Calculated properties

| compound | symmetry | theory | result |
|---|---|---|---|
| NaNi(SO4)F·2H2O | P21/m | r2SCAN+U | rigidity modulus 24.9 GPa; elastic modulus 64.1 GPa; Poisson ratio 0.29; mass per unit volume 2.90 g/cm^3; incompressibility K 47.9 GPa; universal elastic anisotropy index 0.72 |
| Cl1 I5 Rb2 U1 | I4mm | r2SCAN+U | volume 45.5 Å^3/atom |